DFT results

amorphous In-Ga-O with In:Ga = 1:5, Ga atom (bonded to 5 O; 2.58 Å from the defect) at interstitial H (charge +1; as a hydroxyl; nearest metals Ga at 2.4 Å, Ga at 2.6 Å, Ga at 2.9 Å, Ga at 2.9 Å and In at 3.1 Å) / HSE06 on r2SCAN geometries (remark: such values missed their lab check; a learned potential made the glass; includes a lasting rearrangement of the glass) / gallium-71 quadrupolar coupling C_Q 22.5 MHz
amorphous Ga-Zn oxide (Ga:Zn = 2:1), Ga atom (with a share of the trapped electrons; neighbours O at 1.91, 1.93 and 1.94 Å; nearest metal Zn at 2.37 Å; 4.08 Å from the defect) at an O vacancy holding one H (charge -1; as H on metal; the missing O was bonded to 2 Ga and 2 Zn; nearest metals Ga at 1.6 Å, Ga at 2.1 Å, Zn at 2.4 Å, Zn at 3.3 Å and Zn at 3.4 Å) / HSE06 on r2SCAN geometries (remark: such values missed their lab check; a learned potential made the glass; metals trap two of the electrons; includes a lasting rearrangement of the glass) / gallium-71 quadrupolar coupling C_Q -32.4 MHz / electric-field-gradient (EFG) asymmetry η 0.48
amorphous InGaZnO_x (In/Ga/Zn molar ratio 1/4/1), Ga atom (bonded to 5 O; 3.94 Å from the defect) at an O vacancy holding one H (charge -1; as H on metal; the missing O was bonded to 2 Ga and 1 Zn; nearest metals Zn at 1.6 Å, Ga at 1.7 Å, Ga at 1.9 Å, Ga at 3.2 Å and Ga at 3.2 Å) / LAK on r2SCAN geometries (remark: such values missed their lab check; a learned potential made the glass; metals trap two of the electrons, and in HSE06 such forms are almost never as stable as charge +1) / gallium-71 quadrupolar coupling C_Q 9.9 MHz
amorphous In-Ga-O with In:Ga = 1:1, Ga atom (bonded to 4 O at 1.82 to 1.88 Å), quenched sample no. 5, free of defects / HSE06 on r2SCAN geometries (remark: such values missed their lab check; a learned potential made the glass) / gallium-71 quadrupolar coupling C_Q 35.0 MHz